Simulation summary

Crystal & Symmetry & System & Functional & Valence band maximum below the vacuum level [eV] \\
\hline
tetragonal ordered AlSb0.5As0.5 (110) & No. 122 & Al termination above SbAs, from the bulk band edges & HSE06 & 5.45 \\
Sc2CrF8 & C2/m & (111) surface, ending in F over F and F, from the bulk band edges & r2SCAN+U & 5.07 \\
orthorhombic ZrHf2N4 (130) & No. 63 & N termination above Zr, from the bulk band edges & HSE06 & 4.45 \\
Mg3ZnTe4 & P-43m & (210) surface, ending in Te over MgZn, from the bulk band edges & HSE06 & 6.21 \\